1. HfTiNb4O8N4 (P21): Meep, on r2SCAN with the gap of HSE06 metalens zone efficiency at 532 nm 80 %